Calculated properties

As in place of one Si atom in the top plane of the Si/Ti-terminated C54-TiSi2(131) surface (axes a < b < c) was studied in rev-vdW-DF2, where its height of As above the clean surface's top atoms equals 0.21 Å, its displacement of As from the lattice site equals 0.22 Å, its distance from As to the nearest Ti equals 2.54 Å, its distance from As to the nearest Si equals 2.61 Å, its Bader charge of As equals -0.87 e and its largest displacement of a host atom equals 0.18 Å.